DFT results

Compound  Case  Method  q_Hirshfeld(As) [e]  q_Hirshfeld(O) [e]  Partial charge per I atom (Hirshfeld) [e]
gaseous AsOI2⁻  singlet, anion of: diiodooxoarsenic  ωB97X-D3(BJ)  0.20  -0.47  -0.37